Simulation summary

We ran r²SCAN + spin-orbit coupling on Ti2Rh (I4/mmm) (r2SCAN structure) and found that its mean Fermi velocity is 4.88 ×10⁵ m/s.